First-principles data

PBE predicts that a 2D sheet of Bi2SeTe2 has a mean distance to the nearest neighbour of 3.044 Å, a height between the outermost atoms of 7.431 Å, a lattice constant a of 4.351 Å and a mean distance from the Bi site to its 6 nearest neighbours of 3.132 Å.
PBE+D3(BJ) predicts that ordered Hf0.25Zr0.75Se2 (space group No. 164) (under biaxial strain of +1.6% in the (0001) plane, other dimensions fixed) has a mean distance to the nearest neighbour of 2.688 Å, a shortest distance from Hf to its first shell of neighbours of 2.682 Å and a longest distance from Hf to its first shell of neighbours of 2.682 Å.
PBE predicts that ZrVMn (space group No. 74) (keeping the ZrNbMn lattice) (remark: doubtful) has a mean distance to the nearest neighbour of 2.719 Å and a mean distance from the V site to its 12 nearest neighbours of 2.870 Å.
PBEsol predicts that nickel diarsenide (space group No. 225) (+1.5% strain along the [110] axis, no transverse cell relaxation) has a mean distance to the nearest neighbour of 2.505 Å, a shortest distance from Ni to its first shell of neighbours of 2.505 Å and a longest distance from Ni to its first shell of neighbours of 2.527 Å.
PBEsol predicts that Nb3WO8 (space group Immm) (-1.5% uniaxial strain along [010], other dimensions held) has a mean distance to the nearest neighbour of 1.986 Å, a shortest distance from Nb to its first shell of neighbours of 1.969 Å and a longest distance from Nb to its first shell of neighbours of 2.074 Å.
PBE predicts that NiAl5 (space group No. 12) (-4.5% strain along the [100] axis, no transverse cell relaxation) has a mean distance to the nearest neighbour of 2.603 Å, a shortest distance from Al to its first shell of neighbours of 2.559 Å and a longest distance from Al to its first shell of neighbours of 2.873 Å.
PBEsol gives YScGaN3 (space group No. 107) (keeping the YScInN3 lattice) a mean distance to the nearest neighbour of 2.145 Å and a mean distance from the Ga site to its 6 nearest neighbours of 2.352 Å.
PBE gives HfTiO4 (space group P21/m) (on the lattice of HfZrO4) a mean distance to the nearest neighbour of 1.957 Å and a mean distance from the Ti site to its 4 nearest neighbours of 1.930 Å.
PBEsol predicts that NiAgCu4Al2 (space group No. 160) (+1.6% strain along the [11-20] axis, no transverse cell relaxation) has a mean distance to the nearest neighbour of 2.482 Å, a shortest distance from Ni to its first shell of neighbours of 2.462 Å and a longest distance from Ni to its first shell of neighbours of 2.953 Å.
PBEsol gives wurtzite zinc oxide (space group No. 186) (+3% strain along the [0001] axis, no transverse cell relaxation) a mean distance to the nearest neighbour of 1.988 Å, a shortest distance from Zn to its first shell of neighbours of 1.988 Å and a longest distance from Zn to its first shell of neighbours of 2.000 Å.
r²SCAN predicts that ordered PdGe0.5Si0.5 (space group No. 99) (+2.25% [110]/[001] shear strain) has a mean distance to the nearest neighbour of 2.496 Å, a shortest distance from Ge to its first shell of neighbours of 2.487 Å and a longest distance from Ge to its first shell of neighbours of 2.610 Å.
PBE predicts that Ti3B2Si (space group No. 194) (keeping the Ti3C2Si lattice) has a mean distance to the nearest neighbour of 2.240 Å and a mean distance from the B site to its 6 nearest neighbours of 2.182 Å.
PBEsol predicts that BaK2S2 (space group No. 164) (+1% strain along the [11-20] axis, no transverse cell relaxation) has a mean distance to the nearest neighbour of 3.080 Å, a shortest distance from S to its first shell of neighbours of 3.038 Å and a longest distance from S to its first shell of neighbours of 3.324 Å.
PBEsol predicts that ordered ReW0.5Mo0.5O6 (space group No. 99) (under biaxial strain of +1.6% in the (001) plane, other dimensions fixed) (remark: doubtful: the cell's symmetry or starting geometry may have kept it from a lower structure) has a mean distance to the nearest neighbour of 1.888 Å, a shortest distance from W to its first shell of neighbours of 1.909 Å and a longest distance from W to its first shell of neighbours of 1.927 Å.
PBE predicts that ordered Hf0.5Ti0.5Si2 (space group No. 22) (+2% strain along the [001] axis, no transverse cell relaxation) has a mean distance to the nearest neighbour of 2.631 Å, a shortest distance from Si to its first shell of neighbours of 2.613 Å and a longest distance from Si to its first shell of neighbours of 3.331 Å.
PBEsol gives Mg10TlAs (space group No. 38) (keeping the Mg10AlAs lattice) a mean distance to the nearest neighbour of 3.014 Å and a mean distance from the Tl site to its 12 nearest neighbours of 3.132 Å.
r²SCAN gives ordered W0.5Mo0.5O3 (space group No. 74) (+1.8% [010]/[001] shear strain) a mean distance to the nearest neighbour of 1.812 Å, a shortest distance from Mo to its first shell of neighbours of 1.719 Å and a longest distance from Mo to its first shell of neighbours of 1.897 Å.
PBEsol gives alpha-Zr2N2S (under biaxial strain of +2.4% in the (11-20) plane, other dimensions fixed) a mean distance to the nearest neighbour of 2.284 Å, a shortest distance from N to its first shell of neighbours of 2.142 Å and a longest distance from N to its first shell of neighbours of 2.186 Å.
r²SCAN predicts that InGaNSb (space group Pmc21) (+2% uniaxial strain along [001], other dimensions held) has a mean distance to the nearest neighbour of 2.221 Å, a shortest distance from Sb to its first shell of neighbours of 2.637 Å and a longest distance from Sb to its first shell of neighbours of 2.882 Å.
PBE predicts that a 2D sheet of copper(II) chloride (in-plane εxx = εyy = +1%) has a mean distance to the nearest neighbour of 2.288 Å, a height between the outermost atoms of 2.718 Å, a shortest distance from Cu to its first shell of neighbours of 2.288 Å and a longest distance from Cu to its first shell of neighbours of 2.288 Å.
PBEsol gives PbGe3 (space group C2/m) (on the lattice of SnGe3) a mean distance to the nearest neighbour of 2.492 Å and a mean distance from the Pb site to its 4 nearest neighbours of 2.683 Å.
PBEsol gives Li2PbWO6 (space group P4/m) (on the lattice of Li2TiWO6) a mean distance to the nearest neighbour of 1.949 Å and a mean distance from the Pb site to its 6 nearest neighbours of 2.039 Å.
PBE gives Y3Ti2AlO9 (space group P-3m1) (on the lattice of La3Ti2AlO9) a mean distance to the nearest neighbour of 2.046 Å and a mean distance from the Y site to its 12 nearest neighbours of 2.770 Å.
PBEsol predicts that Ge3Si11 (space group No. 44) (+3% strain along the [100] axis, no transverse cell relaxation) has a mean distance to the nearest neighbour of 2.383 Å, a shortest distance from Si to its first shell of neighbours of 2.369 Å and a longest distance from Si to its first shell of neighbours of 2.427 Å.
PBEsol gives CaPt5 (space group No. 191) (under biaxial strain of +2% in the (11-20) plane, other dimensions fixed) a mean distance to the nearest neighbour of 2.753 Å, a shortest distance from Pt to its first shell of neighbours of 2.657 Å and a longest distance from Pt to its first shell of neighbours of 2.722 Å.
PBE predicts that Li2Fe3TeO8 (space group No. 186) (under biaxial strain of +4.5% in the (0001) plane, other dimensions fixed) has a mean distance to the nearest neighbour of 2.003 Å, a shortest distance from O to its first shell of neighbours of 1.909 Å and a longest distance from O to its first shell of neighbours of 2.224 Å.
PBE gives CoWP (space group No. 62) (under biaxial strain of +2.4% in the (001) plane, other dimensions fixed) a mean distance to the nearest neighbour of 2.277 Å, a shortest distance from Co to its first shell of neighbours of 2.222 Å and a longest distance from Co to its first shell of neighbours of 2.380 Å.
PBE gives a 2D sheet of ZrSnS4 (in-plane εxx = εyy = -0.5%) a mean distance to the nearest neighbour of 2.570 Å, a height between the outermost atoms of 2.949 Å, a shortest distance from S to its first shell of neighbours of 2.565 Å and a longest distance from S to its first shell of neighbours of 2.648 Å.
PBE predicts that Ba2ZrSnO6 (space group No. 123) (keeping the Ba2TiSnO6 lattice) has a mean distance to the nearest neighbour of 2.220 Å and a mean distance from the Zr site to its 6 nearest neighbours of 2.062 Å.
PBEsol predicts that ordered ScMg0.5Cd0.5AlO4 (space group No. 6) (keeping the Sc2MgCdGa2O8 lattice) has a mean distance to the nearest neighbour of 1.969 Å and a mean distance from the Al site to its 5 nearest neighbours of 1.901 Å.
PBE gives Sc4InB2N7 (space group No. 8) (under biaxial strain of +1% in the (001) plane, other dimensions fixed) a mean distance to the nearest neighbour of 1.875 Å, a shortest distance from B to its first shell of neighbours of 1.380 Å and a longest distance from B to its first shell of neighbours of 1.418 Å.
PBE predicts that GaAl4P5 (space group I-4m2) (+1% biaxial strain in the (001) plane, other dimensions held) has a mean distance to the nearest neighbour of 2.399 Å, a shortest distance from Al to its first shell of neighbours of 2.396 Å and a longest distance from Al to its first shell of neighbours of 2.400 Å.